Computed values

HSE06 hybrid DFT run on C38-type AlMnGe, +2% uniaxial strain parallel to [001] finished: total magnetic moment per atom = 1.19 μB/atom [experimental value: unstrained AlMnGe (Cu2Sb type, P4/nmm): saturation moment per atom = 0.567 μB]
HSE12 run on AlTiRu [I4mm] finished: total magnetic moment per atom = 0.33 μB/atom